vdW-DF-cx gives the (001) facet of Pd$_{4}$Ni [I4/mmm] (9.3 Å film) a work function of 5.12 eV.

HSE06 predicts that the (100) facet of CaRh$_{2}$GeP [I4mm] (4.0 Å film) has a work function of 4.13 eV.